First-principles data

- monoclinic HfO2(-111), OH-terminated with 2.3 terminal and 2.3 bridging groups per nm², where F substitutes for OH at 4.6 per nm², recoil ejection of Hf from the surface, kick along the outward normal to the Hf atom, which has 5 Hf-O and 2 Hf-F bonds to the surface and lies 1.19 Å below the highest atom, 1.31 nm² cell at 0 K, one trajectory after a recoil of 22.85 eV, the departing fragment being the kicked atoms with any ligands that hung on them, less any that have broken away: r2SCAN molecular dynamics force opposing the fragment's departure at 10.35 fs 6.18 eV/Å, force opposing the fragment's departure at 22.14 fs 7.97 eV/Å, force opposing the fragment's departure at 35.44 fs 8.23 eV/Å, force opposing the fragment's departure at 48.32 fs 8.53 eV/Å, force opposing the fragment's departure at 67.9 fs 7.77 eV/Å, force opposing the fragment's departure at 95.57 fs 2.30 eV/Å